First-principles data

crystal, symmetry, case, functional, remark, result
orthorhombic HfNb3Sn2, Amm2, -, hybrid DFT (HSE06), -, calculated band gap 0.00 eV
trigonal LiNi9Pd2, P-3m1, -, DFT (r2SCAN), -, lowest zone-center optical phonon frequency (negative if imaginary) 104.9 cm-1
Si2Se3S, Fmm2, -, HISS, doubtful: it relaxed to a cell whose proportions differ from the given one's by over 8%, calculated band gap 0.00 eV
trigonal Cd2Pb4SeTe5, P3m1, -, DFT (PBEsol), -, mass per unit volume 8.090 g/cm³; average nearest-neighbor distance 3.079 Å; unit cell dimension a 4.414 Å; cell parameter along the c axis 21.54 Å; avg. NN distance at the Cd site (6 neighbors) 2.994 Å
Sr3Ca3GeS8, R-3m, -, SevenNet-0 (machine-learned potential), -, lowest zone-center optical phonon frequency (negative if imaginary) 69.75 cm-1
tetragonal MgPb4Se4Te, I4/m, -, PET-OMAD-S (machine-learned potential), -, ΔEf -0.60 eV per atom
tetragonal AgMg3Zn2, P4/mmm, -, hybrid DFT (HSE06), -, calculated band gap 0.00 eV
rhombohedral CaCd2S4Zn, R3m, -, DFT (LDA), -, average electron effective mass 0.15 m0
tetragonal CuPdV2, P4/mmm, keeping the V2NiCu lattice, vdW-DF-cx, -, calculated band gap 0.00 eV
Sc6As2PS3, C2/m, -, DFT (PBEsol), -, ΔEf -1.77 eV per atom
orthorhombic Mg2O4Pt, Cmmm, -, SG4, without LO-TO splitting, maximum zone-center phonon frequency (no LO-TO splitting) 589 cm-1
orthorhombic Al3Ga2InP6, Pmm2, -, DFT (r2SCAN), -, directional harmonic mean hole mass ⟨1/mh*⟩⁻¹ 0.383 m0